{"compound": "indium zinc oxide (amorphous, 2 In per 1 Zn)", "system": "O atom (bonded to 3 In and 1 Zn; 3.19 Å from the defect) at an O vacancy (charge 0; the missing O was bonded to 3 In and 1 Zn; nearest metals In at 2.0 Å, In at 2.1 Å, In at 2.5 Å, Zn at 2.8 Å and In at 3.0 Å)", "method": "r2SCAN", "remark": "such values missed their lab check; a learned potential made the glass; it may ionize in a larger cell", "NQCC C_Q for ¹⁷O [MHz]": 1.77, "electric field gradient asymmetry parameter": 0.71}
{"compound": "indium zinc oxide (amorphous, 1 In per 2 Zn)", "system": "O atom (bonded to 1 In and 2 Zn; 2.59 Å from the defect) at interstitial H (charge -1; as H on metal; nearest metals In at 1.9 Å, Zn at 2.0 Å, In at 2.2 Å, In at 3.2 Å and In at 3.2 Å)", "method": "r2SCAN", "remark": "such values missed their lab check; a learned potential made the glass; usually not the lowest form at this charge", "NQCC C_Q for ¹⁷O [MHz]": 3.47, "electric field gradient asymmetry parameter": 0.42}